Simulation summary

With PET-MAD-S 1.6+D3(BJ) (machine-learned potential), we obtain for a Hg substitutional on Al (Hg_Al) (site 4 of 4) in GaAl7As8 (space group #38) (1 in every 21 substituted) a substitution energy of 1.8 eV.

With PET-MAD-S 1.6 (machine-learned potential), we obtain for Sb substituting for Si in Sc2AlSi2 (space group C2/m) (1 in 12) a substitution energy of 0.8 eV.

With MS0, we obtain for a Sn substitutional on Si (Sn_Si) in Li4Pt3Si (space group #155) (1 in every 4 substituted) (remark: doubtful: it includes the strain energy of another functional's geometry) a substitution energy of 1.2 eV.

Calculations on In substituting for Al in LuAuAl (space group P31m) (1 in 9) with PBEsol yield a substitution energy of 0.3 eV.

Calculations on a Ba substitutional on Rb (Ba_Rb) in CsRbAuP (space group #11) (1 in every 8 substituted) with r2SCAN+rVV10 (remark: doubtful) yield a substitution energy of -0.1 eV.

With HSE06, we obtain for Ag substituting for Nb in NbS (space group P-3m1) (1 in 18) a substitution energy of 1.9 eV.

With LDA, we obtain for Sb substituting for P (site 2 of 2) in HgP2 (space group Cm) (1 in 24) (remark: doubtful: it includes the strain energy of another functional's geometry) a substitution energy of 0.5 eV.

With r2SCAN+D3(BJ), we obtain for an I substitutional on Te (I_Te) (site 1 of 3) in TiPt2Se3Te3 (space group #156) (1 in every 12 substituted) a substitution energy of 0.3 eV.

Calculations on a Pb substitutional on In (Pb_In) in Pd4In3 (space group #148) (1 in every 12 substituted) with r2SCAN+SOC (remark: doubtful: it includes the strain energy of another functional's geometry) yield a substitution energy of 1.0 eV.

With HSE06, we obtain for a Zn substitutional on In (Zn_In) (site 1 of 2) in In2Al4N3P3 (space group #1) (1 in every 4 substituted) a substitution energy of -1.2 eV.

Calculations on a Pd substitutional on Sn (Pd_Sn) in 1T-SnSe2 (1 in every 9 substituted) with OFR2 (remark: doubtful: it includes the strain energy of another functional's geometry) yield a substitution energy of 0.2 eV.

With r²SCAN, we obtain for a Pt substitutional on Ir (Pt_Ir) (site 2 of 2) in Mg3IrO6 (space group #148) (1 in every 4 substituted) (remark: not the ground state; doubtful: two programs disagree under PBEsol) a substitution energy of 1.8 eV.

Calculations on a Ta substitutional on Hf (Ta_Hf) in HfZrAsP (space group #164) (1 in every 8 substituted) with HSE06 yield a substitution energy of 1.4 eV.

Calculations on a Pb substitutional on Mg (Pb_Mg) in Mg2Au9Ag (space group #123) (1 in every 4 substituted) with MACE-MPA-0 (machine-learned potential) yield a substitution energy of 2.0 eV.

Calculations on a Zr substitutional on La (Zr_La) in LaBiTe (space group #62) (1 in every 8 substituted) with r²SCAN yield a substitution energy of 3.2 eV.

Calculations on a W substitutional on Zr (W_Zr) (next to 6 N) in HfZr3CN3 (space group #99) (1 in every 12 substituted) with PBEsol yield a substitution energy of 3.9 eV.

Calculations on a Cd substitutional on Mg (Cd_Mg) (site 2 of 3) in Ba2Mg4InGa3 (space group #115) (1 in every 16 substituted) with AM05 (remark: doubtful: it includes the strain energy of another functional's geometry) yield a substitution energy of -0.2 eV.

With HSE06, we obtain for a Ge substitutional on C (Ge_C) (site 2 of 2) in Zr5C4N (space group #12) (1 in every 12 substituted) a substitution energy of 2.9 eV.

Calculations on Ag substituting for Cu in PtCuTe4 (space group P2/m) (1 in 8) with r2SCAN+rVV10 yield a substitution energy of 0.1 eV.

With r²SCAN, we obtain for a Zn substitutional on In (Zn_In) (next to 4 As) in In5As3S3 (space group #6) (1 in every 15 substituted) a substitution energy of 0.7 eV.

With r²SCAN, we obtain for an As substitutional on Sb (As_Sb) in Ba6PtSb2 (space group #157) (1 in every 6 substituted) a substitution energy of 0.0 eV.

Calculations on a Ta substitutional on Hf (Ta_Hf) (site 2 of 2) in Hf2Pt2S3Se5 (space group #156) (1 in every 8 substituted) with PET-OMat-S+D3(BJ) (machine-learned potential) yield a substitution energy of 2.0 eV.

With PBEsol, we obtain for an Al substitutional on vanadium (Al_V) in CaV2O5 (space group #59) (1 in every 8 substituted) a substitution energy of -1.2 eV.

Calculations on Ru substituting for Rh (5-fold site) in HfRh6Si4 (space group P-6m2) (1 in 18) with HSE06 yield a substitution energy of 0.6 eV.

Calculations on a Cs substitutional on Ra (Cs_Ra) in RaAs3 (space group #12) (1 in every 8 substituted) with PBEsol yield a substitution energy of 1.3 eV.

Calculations on In substituting for Si in chalcopyrite MgSiAs2 (space group I-42d) (1 in 16) with LDA (remark: doubtful: it includes the strain energy of another functional's geometry) yield a substitution energy of 0.9 eV.

Calculations on a Hf substitutional on Zr (Hf_Zr) in ZrIrPtZn (space group #119) (1 in every 8 substituted) with BEEF-vdW yield a substitution energy of -0.2 eV.

Calculations on a Ge substitutional on Al (Ge_Al) in InGaAlSb3 (space group #38) (1 in every 4 substituted) with AM05 (remark: doubtful: it includes the strain energy of another functional's geometry) yield a substitution energy of 0.2 eV.

Calculations on a Re substitutional on Nb (Re_Nb) in ilmenite LiNbO3 (1 in every 8 substituted) with LDA (remark: doubtful: it includes the strain energy of another functional's geometry) yield a substitution energy of 5.4 eV.

Calculations on a Cd substitutional on Zn (Cd_Zn) in Mg5Zn (space group #47) (1 in every 12 substituted) with optB88-vdW (remark: doubtful: it includes the strain energy of another functional's geometry) yield a substitution energy of 0.0 eV.

With PBEsol, we obtain for a Zn substitutional on In (Zn_In) (next to 2 Ir) in SrIrIn4 (space group #51) (1 in every 16 substituted) a substitution energy of 0.0 eV.

Calculations on Br substituting for Te (next to 3 Sc) in Sc2GeSb2Te7 (space group P-3m1) (1 in 21) with LDA (remark: doubtful: it includes the strain energy of another functional's geometry) yield a substitution energy of -0.8 eV.